First-principles data

Formula  Case  Functional  Remark  Atomic spin population (Voronoi partitioning) [electrons]  net s-electron spin within the atom's projector augmented-wave sphere [electrons]  p-projected spin magnetization within the atom's PAW sphere [electrons]  Atomic d spin population ρ_d (PAW sphere) [electrons]
Ge  divacancy (V2), at the measured lattice, charge -3, spin 1/2, about C1 symmetry, nucleus: Ge with 4 Ge at 2.46 to 2.52 Å, 5.63 Å from the atom with the most spin  HSE06 hybrid DFT  probably depends on the cell's size; sensitive to the k-mesh  0.043  0.007  0.017  0.001